Simulation summary

When intermetallic Ti₂Ta₃W(21-1) surface (P-1) is calculated with r²SCAN, the work function is 4.7 eV.